Computed values

HSE06 predicts that PtMoTa2 in No. 123 has a cell volume per atom of 16.6 Å³/atom.